| formula | space group | system | functional | remark | result |
|---|---|---|---|---|---|
| HfZrO4 | Pc | F on O's site next to interstitial H, polar orthorhombic phase, Hf and Zr in alternate (001) planes, charge -1, spin 1/2, on the O site with 1 Hf and 2 Zr at a mean 2.11 Å, about C1 symmetry, nucleus: Hf with 7 O at 2.04 to 2.25 Å, 3.45 Å from the atom with the most spin | DD-PBE0 on HSE06 geometries | this charge is never the stable one | site spin magnetisation (Voronoi-cell integration) 0.006 electrons |
| alpha-quartz silica | P3$_{2}$21, no. 154 | nearest-neighbor H$_{\mathrm{i}}$–Zr$_{\mathrm{Si}}$ pair, charge 0, spin 1/2, about C1 symmetry, nucleus: Si with 4 O at 1.61 to 1.67 Å, 3.14 Å from the atom with the most spin | PBEsol on HSE06 geometries | this charge is never the stable one | site spin magnetisation (Voronoi-cell integration) 0.083 electrons |
| baddeleyite-type hafnium oxide | - | Co$_{\mathrm{Hf}}$ center, charge -1, spin 2, about C1 symmetry, nucleus: Hf with 7 O at 2.04 to 2.26 Å, 3.81 Å from the atom with the most spin | DD-PBE0 on HSE06 geometries | - | site spin magnetisation (Voronoi-cell integration) 0.008 electrons |
| hafnium silicate (HfSiO$_{4}$) | I4$_{1}$/amd, no. 141 | V$_{\mathrm{O}}$ center, charge -1, spin 1/2, about Cs symmetry, nucleus: Si with 4 O at 1.59 to 1.64 Å, 3.16 Å from the atom with the most spin | r2SCAN on HSE06 geometries | this charge is never the stable one | site spin magnetisation (Voronoi-cell integration) 0.008 electrons |
| silicon (Si) | - | vanadium at an interstitial site, charge +2, spin 3/2, about Td symmetry, nucleus: V with 10 Si at 2.47 to 2.76 Å, part of the defect and with the most spin | PBEsol on HSE06 geometries | - | site spin magnetisation (Voronoi-cell integration) 1.684 electrons |
| hexagonal lanthanum oxide | P-3m1, no. 164 | nearest-neighbor V$_{\mathrm{O}}$–V$_{\mathrm{O}}$ pair, charge -2, spin 1, on the O site with 6 La at a mean 2.73 Å and the O site with 4 La at a mean 2.39 Å, about Cs symmetry, nucleus: La with 6 O at 2.38 to 2.85 Å, 3.69 Å from the atom with the most spin | r2SCAN on HSE06 geometries | - | site spin magnetisation (Voronoi-cell integration) 0.077 electrons |
| zinc-blende InP | F-43m | vacancy of In next to a vacancy of P, charge -1, spin 1/2, about C3v symmetry, nucleus: In with 4 P at 2.56 to 2.58 Å, 4.01 Å from the atom with the most spin, mean of 6 alike | DD-PBE0 on HSE06 geometries | this charge is never the stable one | site spin magnetisation (Voronoi-cell integration) 0.006 electrons |
| IGZO (InGaZnO$_{4}$) | P2/m, no. 10 | nearest-neighbor Zn$_{\mathrm{Ga}}$–Zn$_{\mathrm{Ga}}$ pair, Ga and Zn ordered in rows, charge +1, spin 3/2, about Cs symmetry, nucleus: O with 2 Ga at 1.91 to 2.15 Å and 2 Zn at 1.98 to 2.01 Å, 4.32 Å from the atom with the most spin, mean of 2 alike | r2SCAN on HSE06 geometries | - | site spin magnetisation (Voronoi-cell integration) 0.062 electrons |
| 4H-silicon carbide | - | nearest-neighbor V$_{\mathrm{C}}$–B$_{\mathrm{Si}}$ pair, 4H polytype, charge 0, spin 1/2, on the hexagonal site of C and the quasi-cubic site of Si, about Cs symmetry, nucleus: Si with 4 C at 1.88 Å, 3.04 Å from the atom with the most spin | DFT-HSE06 | - | site spin magnetisation (Voronoi-cell integration) 0.018 electrons; s-projected spin magnetization within the atom's PAW sphere 0.003 electrons; net p-electron spin within the atom's projector augmented-wave sphere 0.005 electrons; d-orbital spin population in the atom's PAW sphere 0.004 electrons |
| diamond-cubic Ge | Fd-3m | vacancy of Ge next to interstitial F, at the measured lattice, charge -2, spin 1/2, about C1 symmetry, nucleus: Ge with 3 Ge at 2.47 to 2.54 Å and 1 F at 2.75 Å, 3.24 Å from the atom with the most spin | PBEsol on HSE06 geometries | probably depends on the cell's size; sensitive to the k-mesh | site spin magnetisation (Voronoi-cell integration) 0.112 electrons |
| zincblende GeSi | - | nearest-neighbor V$_{\mathrm{Si}}$–P$_{\mathrm{Ge}}$ pair, an ordered alloy, charge -1, spin 1, about C3v symmetry, nucleus: Ge with 3 Si at 2.41 to 2.43 Å, with the most spin, mean of 3 alike | PBEsol on HSE06 geometries | the ground state is unsure | site spin magnetisation (Voronoi-cell integration) 0.231 electrons |
| beta-Si3N4 | P63/m | S on N's site, charge -2, spin 1/2, on the N site with 3 Si at a mean 1.74 Å, about C1 symmetry, nucleus: Si with 4 N at 1.69 to 1.75 Å, 5.46 Å from the atom with the most spin | r2SCAN on HSE06 geometries | this charge is never the stable one | site spin magnetisation (Voronoi-cell integration) 0.005 electrons |
| gallium phosphide (GaP) | - | O$_{\mathrm{P}}$ center, charge 0, spin 1/2, about C3v symmetry, nucleus: P with 4 Ga at 2.35 to 2.36 Å, 2.36 Å from the atom with the most spin, mean of 3 alike | DD-PBE0 on HSE06 geometries | - | site spin magnetisation (Voronoi-cell integration) 0.051 electrons |
| bixbyite In2O3 | Ia-3 | Cu on In's site, charge -1, spin 1/2, on the In site with 6 O at a mean 2.19 Å, about C2 symmetry, nucleus: O with 3 In at 2.07 to 2.14 Å, 2.43 Å from the atom with the most spin, mean of 2 alike | r2SCAN on HSE06 geometries | - | site spin magnetisation (Voronoi-cell integration) -0.002 electrons |
| sinoite (disilicon dinitride oxide) | - | Ti$_{\mathrm{Si}}$ center, charge -2, spin 1, about C1 symmetry, nucleus: Si with 3 N at 1.64 to 1.76 Å and 1 O at 1.65 Å, 2.98 Å from the atom with the most spin, mean of 2 alike | r2SCAN on HSE06 geometries | this charge is never the stable one; the ground state is unsure | site spin magnetisation (Voronoi-cell integration) 0.022 electrons |
| zinc-blende GaAs | F-43m | N on As's site next to a vacancy of Ga, charge -1, spin 1, about Cs symmetry, nucleus: Ga with 4 As at 2.44 to 2.47 Å, 2.44 Å from the atom with the most spin, mean of 2 alike | r2SCAN on HSE06 geometries | - | site spin magnetisation (Voronoi-cell integration) 0.011 electrons |
| aluminum nitride (AlN) | - | nearest-neighbor V$_{\mathrm{N}}$–O$_{\mathrm{N}}$ pair, charge -1, spin 1/2, about Cs symmetry, nucleus: Al with 4 N at 1.86 to 1.90 Å, 5.2 Å from the atom with the most spin, mean of 2 alike | r2SCAN on HSE06 geometries | - | site spin magnetisation (Voronoi-cell integration) 0.010 electrons |
| anatase titanium dioxide | - | Fe$_{\mathrm{Ti}}$ center, charge 0, spin 2, about D2d symmetry, nucleus: Ti with 6 O at 1.88 to 2.01 Å, 3.04 Å from the atom with the most spin, mean of 4 alike | PBEsol on HSE06 geometries | - | site spin magnetisation (Voronoi-cell integration) 0.013 electrons |
| cubic diamond (carbon) | - | Ti$_{\mathrm{C}}$ center, charge -1, spin 1/2, about D2d symmetry, nucleus: C with 4 C at 1.54 to 1.56 Å, 2.95 Å from the atom with the most spin, mean of 8 alike | r2SCAN on HSE06 geometries | - | site spin magnetisation (Voronoi-cell integration) 0.004 electrons |